Simulation summary

r2SCAN on r2SCAN+rVV10 geometries run on O-precovered Ru(0001) (0.25 ML, hcp sites, 2×2), surface Ru atom (bonded to 9 Ru, and to N of the adsorbate; 1.1 Å below the adsorbate-free surface's top heavy atom) beside intact adsorbed HNEt2, coverage 0.99 × 10¹⁴ cm⁻² finished: ground-state partial charge on Ru from Bader analysis = 0.12 e, net Bader charge of the core-ionized ruthenium atom, core-hole charge included = -0.17 e